{"formula": "amorphous indium-zinc oxide (2:1 In:Zn)", "case": "In atom (bonded to 5 O; 3.74 Å from the defect) at interstitial H (charge -1; as H on metal; nearest metals Zn at 1.9 Å, In at 2.0 Å, Zn at 2.1 Å, Zn at 2.8 Å and In at 3.3 Å)", "xc": "r2SCAN meta-GGA", "remark": "not checked against measurements; a learned potential made the glass; usually not the lowest form at this charge; without the cell's charged background, about 0.2 eV higher per unit of positive charge; with the core hole its sign may differ", "initial-state contribution to the In 1s binding energy shift from the average over In atoms in the defect-free film [eV]": 0.15, "In 1s binding energy shift without final-state effects, relative to the same atom in the absence of the defect [eV]": -0.09}